Pd9CuSb2 in P4/mmm was studied in r2SCAN, where its CIELAB lightness L* equals 84, its a* value equals 0.00, its CIELAB b* (+ yellow, − blue) equals 1 and its C* equals 1.

Within r2SCAN, Zr2CuAu intermetallic in Pmma is found to have a CIELAB lightness L* of 80, an a* value of -2, a CIELAB b* (+ yellow, − blue) of -3 and a C* of 4.